Computed values

With DFT (PBE), we obtain for a sheet of Hf3Se5Te (+2.4% biaxial strain in its plane) an elastic strain energy of 10.74 meV per atom and an avg. in-plane σ_2D (tension > 0) of 1.688 N/m. Calculations on ordered In0.5Ga0.5Se0.75Te0.25 (space group P3m1, #156) (-4.5% biaxial strain in the (0001) plane) with PBE+D3(BJ) yield an elastic strain energy of 33.80 meV per atom and an avg. in-plane stress (+ = tension) of -4.516 GPa. With PET-MAD-S 1.6 (machine-learned potential), we obtain for PdNiGeSi (space group Pmn2_1, #31) (+0.75% shear strain between [100] and [010]) an elastic strain energy of 0.188 meV per atom and a tangential stress of 0.595 GPa. With EAM (force field), we obtain for FePtNi2 (space group P-6m2) (+2.4% uniaxial strain along [1-100]) an elastic strain energy of 2.518 meV per atom and a uniaxial stress (tension positive) of 2.926 GPa.